When In-doped Σ5 (001) twist grain boundary in fcc Rh (one impurity atom per 0.72 nm²) is calculated with PBEsol (remark: the same calculation in r2SCAN missed its lab check), the solute binding energy at the most stable site relative to a substitutional site in bulk Rh, negative if bound is -0.72 eV.

We ran r2SCAN+rVV10 on Ru at the coincidence interface of Rh(111) with two sheets of graphene (one solute atom per 0.81 nm², matched at 13:16 surface cells, rotated by 13.9°, graphene strained by -1.6% and -1.6%) (remark: not checked against measurements; an idealized interface, with no sites tried inside the graphene) and found that its solute binding energy at the most stable site relative to a substitutional site in bulk Rh, negative if bound is -0.12 eV.

We ran RPBE on Zr segregant at the N-terminated Rh(111)/TiN(111) coincidence interface (Γ = 1/1.00 atoms/nm², 16:13 interface supercell, twisted by 13.9°, TiN lattice strained -0.4% and -0.4%) (remark: not checked against measurements; an idealized interface, with no sites tried inside the TiN) and found that its solute binding energy at the most stable site relative to a substitutional site in bulk Rh, negative if bound is -1.54 eV.